formula	space group	method	mean atomic volume [A^3/atom]
RbNa2NiO2	I4/mmm	r2SCAN meta-GGA	17
Nb2Mo2Fe3	P6/mmm	r2SCAN meta-GGA	14